DFT results

At the r2SCAN ΔSCF on HSE06 geometries level, a Si atom (bonded to 1 N at 1.84 Å, 2 Si at 2.38 to 2.49 Å and 1 Ge at 2.53 Å; bonded to the added N; 1.8 Å into the Si0.75Ge0.25 from the Si0.75Ge0.25/SiO2 interface at the channel's upper face) at N on Si's site with added H (charge 0; 3.2 Å into the Si0.75Ge0.25 from the Si0.75Ge0.25/SiO2 interface at the channel's upper face) in a stack of HfO2/SiO2 gate stack on Si0.75Ge0.25(001) biaxially strained to Si (remark: atoms' shifts narrowly missed their lab check; one small model of the interface; the alloy is an ordered stand-in; the frozen core made Si's shifts 12% too large in test molecules) shows a core-level Si 2p binding-energy shift (relative to the mean line inside the Si0.75Ge0.25 without the defect) of 0.95 eV.

At the DFT (r2SCAN) level, an In atom (bonded to 6 O; 3.51 Å from the defect) at an O vacancy (charge +2; the missing O was bonded to 4 In; nearest metals In at 2.1 Å, In at 2.3 Å, In at 2.6 Å, In at 2.7 Å and In at 3.3 Å) in amorphous In2O3 (remark: such values missed their lab check, which had only other elements; a learned potential made the glass) shows a quadrupole coupling C_Q of ¹¹⁵In of 146 MHz and a field-gradient asymmetry η of 0.47.

At the DD-PBE0 on HSE06 geometries level, N on O's site next to N on O's site in HfO2 in Pca21 (charge +1, spin 1/2, on the O site with 3 Hf at a mean 2.10 Å and the O site with 3 Hf at a mean 2.10 Å, about C1 symmetry, nucleus: Hf with 6 O at 2.04 to 2.25 Å and 1 N at 2.35 Å, 3.2 Å from the atom with the most spin) (remark: the electron may be partly the host's own) shows a net spin on the atom (in its Voronoi cell) of 0.036 electrons.

At the optB86b-vdW on r2SCAN geometries level, rhenium diffusion via vacancies in titanium monosilicide in Pnma, No. 62 (substituting for Ti, with an Ti vacancy partner, cell setting b < c < a) (remark: not checked against measurements) shows a solute-vacancy binding energy (positive if they attract) of 0.43 eV.

At the ωB97X-D3(BJ) level, gaseous La(OEt)3⁻ (doublet, anion of: triethoxolanthanum) shows a La-O distance (center to ligand) of 2.225 Å, a smallest O-La-O angle of 106 degrees and a largest O-La-O angle of 107 degrees.

At the r2SCAN with a full core hole level, an O atom (of a hydroxyl; neighbours In at 2.20 Å (which has 5 O), Zn at 2.27 Å (4 O), In at 2.49 Å (6 O); H at 0.977 Å; 0.98 Å from the defect) at interstitial H (charge +1; as a hydroxyl; nearest metals Zn at 2.6 Å, In at 2.6 Å, In at 2.6 Å, Zn at 3.0 Å and Ga at 3.0 Å) in amorphous In-Ga-Zn oxide (In:Ga:Zn = 2:1:1) (1 eV broadening, energy scale calibrated to ZnO's measured peak) (remark: such values missed their lab check; a learned potential made the glass) shows an onset of the O K-edge absorption (where the cross-section reaches 0.25 Mb) of 532.72 eV, a centroid of the O K-edge absorption (over 528 to 548 eV) of 538.77 eV, a peak energy of the O K-edge absorption (1st of 2 peaks) of 535.5 eV and a peak energy of the O K-edge absorption (2nd of 2 peaks) of 537.9 eV.

At the RPBE//rev-vdW-DF2 level, SiH2I2 adsorbed on Si-terminated IrSi(011) (axes b < a < c) precovered with 7.6 Si per nm² (1.57 nm² cell) (remark: the same calculation in rev-vdW-DF2 missed its lab check on clean surfaces; an adsorbed state may be short-lived; it may split as it lands; it binds differently on the clean surface) shows a change in adsorption energy from the clean surface (positive if weaker) of 0.01 eV.

At the PBEsol on rescaled r2SCAN geometries level, the complex of two copper atoms replacing two molybdenum atoms in molybdenum in Im-3m, No. 229 (108-site supercell, 2.66 Å apart on lattice sites 2.73 Å apart, no shared host neighbours) (remark: the same calculation in r2SCAN missed its lab check on indium's pairs in Cu and Ag) shows a binding energy (positive if they attract) of 0.213 eV.

At the DFT (r2SCAN) level, a Zn atom (bonded to 3 O and 1 H; to 4 O without the defect; 1.51 Å from the defect) at an O vacancy holding one H (charge -1; as H on metal; the missing O was bonded to 2 In and 2 Zn; nearest metals Zn at 1.5 Å, In at 1.7 Å, Zn at 2.1 Å, In at 2.5 Å and In at 3.5 Å) in amorphous In-Ga-Zn-O (In:Ga:Zn = 2:1:3) (remark: such values missed their lab check; a learned potential made the glass; it may ionize in a larger cell; metals trap two of the electrons, and in HSE06 such forms are almost never as stable as charge +1) shows a quadrupole coupling C_Q of ⁶⁷Zn of 26.1 MHz and a field-gradient asymmetry η of 0.10.

At the PBEsol ΔSCF on r2SCAN geometries level, zirconium substituting for gallium complexed with beryllium substituting for gallium (Zr(Ga)–Be(Ga)) in beta-gallia (charge 0, on the Ga site with 4 O at 1.84 to 1.87 Å and the Ga site with 6 O at 1.94 to 2.08 Å, atom: Be with 4 O at 1.62 to 1.74 Å, part of the defect) (remark: such values missed their lab check, which had only other elements) shows a core-level Be 1s binding-energy shift (relative to Be on Ga's site at charge -1) of 0.50 eV.

At the HSE06 on r2SCAN+rVV10 geometries level, tetragonal (P42/nmc) ZrO2 with Zn on 3.12% of the cation sites and W on 3.12% of the cation sites (stress-free, one quasi-random Zr30ZnWO64 cell) (remark: the same calculation in r2SCAN+rVV10 missed its lab check) shows an energy relative to the polar Pca21 phase of 12.6 meV per formula unit.

According to r2SCAN-D4//ωB97X-D3(BJ), the pre-reactive complex for gas-phase ligand exchange between MoI4 and BCl3 to form MoClI3 and BCl2I (total spin 1) (remark: not checked against measurements) has an enthalpy at 298 K relative to the separated reactants of -7.2 kJ/mol.